Simulation summary

Calculations on the 11 non-hydroxyl O atoms (those within 4 Å of the defect) at interstitial H (charge +1; as a hydroxyl; nearest metals Zn at 2.3 Å, Zn at 2.3 Å, Zn at 2.5 Å, Zn at 2.6 Å and Zn at 2.6 Å) in amorphous Ga-Zn oxide (Ga:Zn = 1:5) with r2SCAN (remark: not checked against measurements; a learned potential made the glass; without the cell's charged background, about 0.2 eV higher per unit of positive charge) yield a mean O 1s ΔBE (initial state, same atoms, defective minus defect-free) of 0.12 eV. Calculations on the 12 O atoms (those within 4 Å of the defect) at an O vacancy (charge +2; the missing O was bonded to 3 Ga; nearest metals Ga at 2.2 Å, Ga at 2.3 Å, Ga at 2.4 Å, Ga at 2.9 Å and Ga at 3.3 Å) in amorphous gallium zinc oxide with an atomic Ga:Zn ratio of 5:1 with r2SCAN (remark: not checked against measurements; a learned potential made the glass; without the cell's charged background, about 0.2 eV higher per unit of positive charge) yield a mean O 1s ΔBE (initial state, same atoms, defective minus defect-free) of 0.43 eV. With r2SCAN, we obtain for the 15 O atoms (those within 4 Å of the defect) at an O vacancy (charge +2; the missing O was bonded to 1 In and 2 Ga; nearest metals In at 1.9 Å, Ga at 2.2 Å, Ga at 2.7 Å, Ga at 3.4 Å and Ga at 3.5 Å) in amorphous oxide with a metal composition of In:Ga:Zn = 3:2:1 (remark: not checked against measurements; a learned potential made the glass; includes a lasting rearrangement of the glass; without the cell's charged background, about 0.2 eV higher per unit of positive charge) a mean O 1s ΔBE (initial state, same atoms, defective minus defect-free) of 0.00 eV.